formula & case & method & remark & result \\
\hline
amorphous indium gallium zinc oxide with an atomic ratio of In:Ga:Zn = 10:1:1 & O atom (bonded to 4 In; 3.77 Å from the defect) at interstitial H (charge -1; as a hydroxyl; nearest metals In at 2.4 Å, In at 2.5 Å, In at 2.5 Å, In at 2.6 Å and In at 3.1 Å) & r2SCAN meta-GGA & such values missed their lab check; a learned potential made the glass; it may ionize in a larger cell; metals trap two of the electrons, and in HSE06 such forms are almost never as stable as charge +1; includes a lasting rearrangement of the glass & quadrupole coupling C_Q of ¹⁷O 2.30 MHz; field-gradient asymmetry η 0.69 \\
W_Mo defect 2.5 Å below the Mo(111) surface & - & r2SCAN+rVV10 on rescaled rev-vdW-DF2 geometries & the same calculation in rev-vdW-DF2 missed its lab check on pure metals & substitution energy (W taken from solid W, Mo returned to solid Mo) 0.04 eV; segregation energy (from the like site 5.2 Å deep, negative if this site is favored) 0.01 eV \\
2×1-reconstructed (100) face of germanium with each row consisting of identically oriented OH–Ge–Ge–H dimers & band of the bend of GeH bonded to three Ge (2 modes per cell) at the reacting site before the step O-H* + MoO2Cl2 → O-MoO2Cl* + HCl, computational cell 1.3 nm² in area & DFT (PBEsol) & not checked against measurements & infrared intensity (per cell, field normal to the surface) 0.3 km/mol \\
β-Si3N4(0001) with 6.0 NH2 and 6.0 NH per nm² & band of the symmetric Si-H stretch of SiH2 bonded to I and N (one mode per cell) at the reacting site after the step N-H* + SiH2I2 → N-SiH2I* + HI, 1.5 nm² cell & r2SCAN+rVV10 & not checked against measurements; the product may have lower forms & infrared intensity (per cell, field normal to the surface) 13 km/mol \\